Calculated properties

PBEsol + Boltzmann transport with a constant mean free path gives LuZn3 in Pnma (r2SCAN-relaxed structure, b < a < c) (remark: the same calculation in r2SCAN missed its lab check; a component's sign depends on the scattering that is assumed) a weak-field ordinary Hall coefficient at 295 K with the magnetic field along the a axis of 2.44 ×10⁻¹⁰ m³/C, a low-field Hall coefficient R0 for H ∥ b at T = 295 K of 0.063 ×10⁻¹⁰ m³/C, an ordinary part of the weak-field Hall coefficient at 295 K for H//c (RH < 0 if electron-like) of 5.95 ×10⁻¹⁰ m³/C and an orientationally averaged weak-field ordinary Hall coefficient at 295 K of 2.82 ×10⁻¹⁰ m³/C. r2SCAN meta-GGA predicts that a lithium atom occupying an indium lattice site (Li_In) in bixbyite indium oxide in Ia-3 (at the In site with 6 O neighbors (average distance 2.19 Å), spin moment 1 μB in the +1 charge state and 0 μB in the 0 charge state) (remark: the same atoms are lower as another defect) has a generalized coordinate change ΔQ, charge states +1/0 of 3.01 amu^½ Å and a largest atomic displacement between the +1 and 0 charge states of 0.23 angstrom. PBE0-D3(BJ)/SMD//B3LYP-D4 predicts that the aqueous cleavage of the Si-O bond of Si(NH2)2(OH)-OSiH3 (a cluster model of silicon oxynitride) by H3PO4 (3 further explicit waters, etchant at 1 mol/L, associative path) (remark: this method missed its lab check; in ωB97M-V/SMD it lies below a neighboring minimum, so is no barrier from that side) has a fourth transition-state free energy with respect to infinitely separated reactants (2 hydrogen transfers, 25 °C) of -12.6 kJ mol⁻¹. LAK on r2SCAN geometries predicts that an In atom (bonded to 5 O; to 4 O without the defect; 2.72 Å from the defect) at interstitial H (charge -1; as a hydroxyl; nearest metals In at 2.7 Å, In at 2.7 Å, In at 2.9 Å, In at 3.1 Å and Zn at 3.1 Å) in amorphous indium zinc oxide with an atomic In:Zn ratio of 1:1 (remark: such values missed their lab check, which had only other elements; a learned potential made the glass; it may ionize in a larger cell; metals trap two of the electrons, and in HSE06 such forms are almost never as stable as charge +1; includes a lasting rearrangement of the glass) has a ¹¹⁵In nuclear quadrupole coupling constant (C_Q) of -191 MHz. harmonic transition-state theory on rev-vdW-DF2 predicts that splitting of chemisorbed SiHF2 into adsorbed SiHF and a fluorine adatom on Si-terminated WSi2(112) with the tetragonal structure (remark: this method missed its lab check on barriers; the surface itself rearranges; no saddle, as the path falls straight to the products) has a base-10 logarithm of the forward reaction rate constant in s⁻¹ at 200 °C of 9.0, a base-10 logarithm of the forward reaction rate constant in s⁻¹ at 300 °C of 9.4, a base-10 logarithm of the forward reaction rate constant in s⁻¹ at 400 °C of 9.8 and a log10 of the backward rate constant in site⁻¹ s⁻¹ at 300 °C and unit coverages of 7.6. PBE0-D3(BJ) predicts that the gas-phase reaction SnMe3(OCH2CF3) → SnMe3 + OCH2CF3 (remark: not checked against measurements) has a BDE at 298 K of 345.7 kJ mol⁻¹ and a reaction entropy at 298 K and 1 bar of 183 J/(mol K). r2SCAN meta-GGA gives a boron atom occupying a silicon lattice site next to a silicon vacancy defect (B_Si–v_Si) in MnP-type nickel monosilicide (at the global minimum of its migration energy profile) (remark: a rival form or path lies close; not checked against measurements) a V_rel of -10.0 Å^3. ωB97M-V//ωB97X-D3(BJ) gives gaseous MoCl5(NHtBu) (name: (tert-butylamido)pentachloromolybdenum) (remark: not checked against measurements; far from the other functionals; the neutral has a lower form) a vertical first electron affinity of 4.20 eV and an AEA to a weakly bound anionic complex of fragments of 5.37 eV. r2SCAN+rVV10 gives one Re atom on a free-standing graphene membrane with an O-substituted one-ring nanopore (6 C atoms missing, 6 rim atoms replaced by O) (remark: this method missed its lab check; a lower state that displaces an atom of the sheet isn't counted) an energy change on moving one Re atom from the bulk to its most stable site of 5.62 eV and a most favourable site energy, adatom on the perfect sheet taken as zero of -2.18 eV. optB88-vdW//rev-vdW-DF2 gives NCCN adsorbed on Mo(321) (remark: the same calculation in rev-vdW-DF2 missed its lab check) a formation energy E_f with respect to gaseous NH3, CH4 and H2 of 2.08 eV. LDA on r2SCAN+rVV10 geometries gives an unsupported 8-cation-layer ZrO2 (100) slab cleaved from the tetragonal P42/nmc phase (planes indexed using lattice constants 3.6, 3.6, 5.2 Å, after adsorption of 1 H2O on each face of the 37 Å² cell) (remark: not checked against measurements; it may have no barrier to the lower form; sensitive to the arrangement of H; only metastable) an abs. face-to-face vacuum-level offset of 0.01 eV. DFT (PBEsol) predicts that the band of the umbrella of CH3 bonded to N (mixed with the antisymmetric deformation of CH3 bonded to Si; 2 modes per cell) at the reacting site after the step N-H* + SiMe2(NMe2)2 → N-SiMe2(NMe2)* + HNMe2 on β-Si3N4(0001) with 6.0 NH2 and 6.0 NH per nm² (1.5 nm² cell) (remark: such values missed their lab check in r2SCAN+rVV10; the product may have lower forms) has an intensity-weighted centroid of the harmonic frequencies of 1383 cm⁻¹. HISS predicts that an O vacancy plus 2 extra H atoms near the interface between (001)-oriented bixbyite In2O3 and an amorphous Al2O3 overlayer (distance from interface 1 into the amorphous Al2O3: 1.9 Å) (remark: one site in one model; includes a wider rearrangement of the stack; a lower structure may be missing; the passivant doesn't stay bonded at the defect; not checked against measurements) has a binding energy (positive if bound) relative to 2 free H atoms (Fermi level at the VBM of bixbyite In2O3) of 11.07 eV and a binding energy (positive if bound) relative to 2 free H atoms (Fermi level at mid-gap of bixbyite In2O3) of 7.53 eV. RPBE ΔSCF on r2SCAN+rVV10 geometries predicts that a surface O atom (bonded to 3 Ti, and to Hf of the adsorbate; 0.1 Å above the adsorbate-free surface's top heavy atom) beside intact adsorbed Hf(OMe)4 on TiN(111), with a full layer of O in the places of the next N, and H on one O in three (coverage 1.08 per nm²) (remark: its lab check passed, but had no case like this; an idealized termination) has an O 1s BE (vs. EF, one-point calibration to experiment) of 530.80 eV. HSE06+D3(BJ)//r2SCAN+rVV10 gives a cluster of 4 Al atoms on adsorbate-free Si(100) in the p(2×2) buckled-dimer reconstruction (most favorable adsorption geometry found, cluster unreacted with the surface) (remark: the same calculation in r2SCAN+rVV10 missed its lab check; the program warned about an electronic state; the flat form isn't level) a per-atom dissociation energy of the supported cluster into isolated adatoms of 0.52 eV, a binding energy per atom relative to free atoms (positive = bound) of 3.67 eV and a fragmentation energy into adsorbed clusters of 2 and 2 atoms of -0.58 eV. r2SCAN meta-GGA gives a Ga atom (bonded to 4 O; 1.72 Å from the defect) at an O vacancy (charge +2; the missing O was bonded to 2 In, 1 Ga and 1 Zn; nearest metals Ga at 1.7 Å, Zn at 2.1 Å, In at 2.4 Å, In at 2.5 Å and In at 3.5 Å) in amorphous 2:3:1 indium-gallium-zinc oxide (remark: not checked against measurements; a learned potential made the glass; includes a lasting rearrangement of the glass; without the cell's charged background, about 0.2 eV higher per unit of positive charge; with the core hole its sign may differ) a ΔEB(Ga 1s, initial state) with respect to the pristine-film Ga average of 0.09 eV and an initial-state ΔBE(Ga 1s) vs. the same atom without the defect of 0.26 eV. r2SCAN meta-GGA predicts that an O atom (bonded to 3 Ga; 3.01 Å from the defect) at an O vacancy holding one H (charge +1; as H on metal; the missing O was bonded to 3 Ga; nearest metals Ga at 1.8 Å, Ga at 2.0 Å, Ga at 2.3 Å, Zn at 3.2 Å and Ga at 3.3 Å) in amorphous gallium zinc oxide with an atomic Ga:Zn ratio of 2:1 (remark: such values missed their lab check; a learned potential made the glass) has a C_Q(¹⁷O) of 6.44 MHz and an asymmetry ηQ of the quadrupole coupling tensor of 0.27. ωB97X-D3(BJ) predicts that the transition structure for the gas-phase conversion of MoCl5 and HOSiH2OSiH2OH into Mo(OSiH2OSiH2OH)Cl4 and HCl (doublet path; path: proton relay through the neighboring OH; second reactant: a molecular model of a pair of neighbouring silanols; surface modeled: silica) has a breaking Mo–Cl bond length of 2.46 angstrom, a bond order (Mayer) of the Mo–Cl bond undergoing cleavage of 0.75, a H-O distance (shorter breaking bond) of 1.03 Å, a H-O Mayer bond order (shorter breaking bond) of 0.74, a H-O distance (longer breaking bond) of 1.62 Å and a H-O Mayer bond order (longer breaking bond) of 0.11. PBE0-D3(BJ)//ωB97X-D3(BJ) predicts that the reactant complex of the gas-phase ligand exchange Pt(MeCp)(CH3)3 + BCl3 → Pt(MeCp)(CH3)2Cl + BCl2CH3 (singlet) (remark: not checked against measurements) has an enthalpy relative to the separated reactants at 298 K of -56.6 kJ mol⁻¹. optB88-vdW//rev-vdW-DF2 predicts that the reaction CH2CO* → CH2C* + O* on Ru(0001) (remark: not checked against measurements) has a reaction energy E_rxn, non-interacting separate adsorbates of -1.09 eV. r2SCAN meta-GGA gives Mn on Hf's site in monoclinic HfO2 in P21/c (net spin 3 μB at charge 0 and 4 μB at charge -1) (remark: such values missed their lab check) an energy released on relaxing charge state 0 from the equilibrium geometry of charge state -1 to its own of 1.11 eV, a SHR in charge state 0, from the geometry of charge state -1 of 26, an effective phonon frequency ħΩ for charge state 0 in the 0/-1 configuration coordinate diagram of 37 meV, an energy released on relaxing charge state -1 from the equilibrium geometry of charge state 0 to its own of 1.23 eV, a SHR in charge state -1, from the geometry of charge state 0 of 30 and an effective phonon frequency ħΩ for charge state -1 in the 0/-1 configuration coordinate diagram of 36 meV. HSE06-D3(BJ)//r2SCAN+rVV10 predicts that the reaction Hf* + 4 F* + 3 HBr(g) → Hf vacancy + HfFBr3(g) + 3 HF(g) at a top Hf atom (originally bonded to 6 F) on amorphous HfOF2 (1.39 nm^2 surface supercell) (remark: r2SCAN+rVV10 missed its lab check on which materials etch; one site of one small amorphous model) has a ΔE_rxn per atom removed (overall reaction) of 2.86 eV. r2SCAN + defect scattering theory predicts that a chlorine interstitial (Cl_i) in LiAl (lithium aluminide) in Fd-3m (remark: not checked against measurements; a host atom left its site as it relaxed) has a dρ_0/dc (c → 0) of 127 μΩ cm per at.%. r2SCAN on r2SCAN+rVV10 geometries predicts that a free-standing (-111) film of 6 cation layers cut from monoclinic (P21/c) HfO2 (bare, doped with 1 Ta for Hf and 1 N for O per 44 Å² cell, dopants in the second cation layer) (remark: the same calculation in r2SCAN+rVV10 missed its lab check) has a segregation energy from the film's middle (negative if favorable) of -0.219 eV per Ta.